| Crystal | Symmetry | System | Method | Remark | Result |
|---|---|---|---|---|---|
| orthorhombic ZrHf2N | Cmmm | -1.2% [010] uniaxial strain | MACE-MPA-0 (machine-learned potential) | - | volume 17.6 Å³ per atom |
| trigonal TiSTe | P-3m1 | biaxial ε_∥ = -3%, (0001) plane | HSEsol | - | density of states within about 0.2 eV of the Fermi level 0.329 states/eV per atom |
| hexagonal YTeH | P63/mmc | - | PBEsol | - | bulk modulus 75 GPa |
| Rb5CuSbAs | R3m | on the lattice of Cs5CuSbAs | r²SCAN | without LO-TO splitting | highest zone-center phonon 245 cm⁻¹ |
| monoclinic Pt5Pd | C2/m | - | PET-OMat-S (machine-learned potential) | without LO-TO splitting | highest zone-center phonon 194 cm⁻¹ |
| tetragonal HfY2LaO | P4/mmm | - | r²SCAN | - | density 7.198 g/cm³; mean distance to the nearest neighbour 2.616 Å; lattice constant a 4.737 Å; lattice constant c 5.256 Å; mean distance from the Hf site to its 12 nearest neighbours 3.475 Å |
| Ag5BiF8 | C2/m | - | LDA | - | calculated smallest direct gap 1.231 eV |
| rhombohedral GaAuO2 | R-3m | - | r2SCAN+rVV10 | - | formation energy -1.38 eV per atom |
| orthorhombic GaAl3P2As2 | Amm2 | - | HISS | - | calculated band gap 2.21 eV |
| tetragonal Zn4CaS5 | I-4m2 | cell parameters taken from CaZn4Se5 | r²SCAN | without LO-TO splitting | highest zone-center phonon 311 cm⁻¹ |
| tetragonal Cd3Zr2 | P4/nmm | cell parameters taken from Zr2Au3 | r2SCAN+SOC | - | density of states within about 0.2 eV of the Fermi level 0.984 states/eV per atom |
| monoclinic Ag3NaCl2I2 | C2 | - | PBEsol | - | hole mass (harmonic mean over directions) 0.752 m_e; shear modulus (Hill average) 3.06 GPa; Young's modulus (Hill average) 8.66 GPa; Poisson's ratio (Hill average) 0.414; longitudinal speed of sound in a polycrystal 2.130 km/s |